When orthorhombic NiRh₂ (No. 71) is calculated with r²SCAN, the length of lattice vector a is 2.675 Å, the b-axis lattice constant is 3.648 Å, the cell parameter along the c axis is 7.840 Å, the mass density is 11.48 g/cm3 and the average distance from each atom to its closest neighbor is 2.582 Å.

We ran r²SCAN on tetragonal GaN₄PZn₂ (No. 82) and found that its directional harmonic mean hole mass ⟨1/mh*⟩⁻¹ is 1.010 mₑ.

We ran HSE06 on monoclinic Ag₅Sn (No. 5) (under biaxial strain of -3% in the (100) plane) (remark: doubtful: this method may have relaxed the cell to another structure than the given one) and found that its DOS near EF (about ±0.2 eV) is 0.216 states/eV per atom, its ΔE vs. the undeformed cell is 12.62 meV per atom and its average in-plane stress (σxx + σyy)/2 (tensile > 0) is -4.013 GPa.

When stannite CZGeS is calculated with PBEsol, the highest Γ-point phonon frequency of the simulation cell is 367.5 cm⁻¹.